compound	space group	theory	result
PS₂	P2₁	r2SCAN+rVV10	nearest neighbours (S–S) 2.07 Å; nearest neighbours (P–S) 2.12 Å
BiSnTaO₆	P3̄1c	DFT (r2SCAN)	nearest neighbours (Ta–O) 1.99 Å; nearest neighbours (Sn–O) 2.06 Å; nearest neighbours (Bi–O) 2.40 Å
CuSn(BO₃)₂	P1̄	r2SCAN+U	nearest neighbours (B–O) 1.36 Å; nearest neighbours (Cu–O) 2.01 Å; nearest neighbours (Sn–O) 2.02 Å
NaMo2O2Cl6	C2/m	r2SCAN+U+rVV10	nearest neighbours (Mo–O) 1.88 Å; nearest neighbours (Mo–Cl) 2.36 Å; nearest neighbours (Na–Cl) 3.00 Å